Computed values

crystal  space group  system  functional  remark  substitutional energy [eV]
Ta2WCN2  P1  O replacing N (site 2 of 2), on 1 of 12 sublattice sites  r²SCAN+rVV10  doubtful: it includes the strain energy of another functional's geometry  -0.77